Task: estimate the r²SCAN result for the Zn_Tl defect in Tl2MnSnTe4 [No. 121] (on 1 of 8 sublattice sites) (remark: not the ground state).
Answer: total spin magnetic moment of the cell 19 μB and maximum atom-resolved spin moment 4.508 μB